Task: estimate the HSE06 result for a substitutional Cl impurity at the O site adjacent to a substitutional Sc impurity at the Zr site in baddeleyite (zirconia) (charge +1, spin 1/2, on the O site with 3 Zr at a mean 2.09 Å, about C1 symmetry, nucleus: Zr with 7 O at 2.04 to 2.27 Å, 2.18 Å from the atom with the most spin) (remark: this charge is never the stable one).
Answer: quadrupolar coupling constant of ⁹¹Zr 13.9 MHz, EFG asymmetry parameter η 0.07, integrated spin magnetization in the atom's Voronoi volume -0.013 electrons, s-orbital spin population in the atom's PAW sphere -0.002 electrons, PAW-sphere p spin population of the atom -0.001 electrons and d contribution to the site's PAW-sphere spin magnetisation -0.010 electrons

Q: What does PBEsol on HSE06 geometries give for a substitutional La impurity at the Zr site in ordered Hf0.5Zr0.5O2 (space group No. 7) (polar orthorhombic phase, Hf and Zr in alternate (001) planes, charge +1, spin 1, about C1 symmetry, nucleus: Zr with 7 O at 2.02 to 2.28 Å, 7.23 Å from the atom with the most spin) (remark: a lower, rearranged state exists; the defect's images may have set the spin's place)?
A: The quadrupolar coupling constant of ⁹¹Zr is 35.9 MHz and the integrated spin magnetization in the atom's Voronoi volume is -0.009 electrons.